Computed values

HSE06 band edges on the r²SCAN+rVV10 line-up predicts that a short-circuited TiN(111)/Al0.67Sc0.33N(0001)/TiN(111) capacitor with a wurtzite film and Ti-terminated electrodes (8-cation-layer film, minority cations ordered in zigzag chains, NaCl-type TiN electrodes strained to the film's lattice, monodomain, sharp interfaces) (remark: this method missed its lab check; the electrode is strained by up to 5.6%) has an electron barrier (interface that the polarization points away from) of 1.08 eV, an electron barrier (interface that the polarization points toward) of 2.12 eV, a hole barrier (interface that the polarization points away from) of 3.24 eV and a hole barrier (interface that the polarization points toward) of 2.20 eV. binary-encounter-Bethe (BEB) theory on Hartree-Fock orbitals with an ωB97M-V threshold gives gaseous AlMe2Ph (name: dimethyl(phenyl)aluminium) (remark: not checked against measurements) a peak total electron-impact ionization cross section of 21.6 Å² and an electron energy at the peak of the ionization cross section of 70 eV.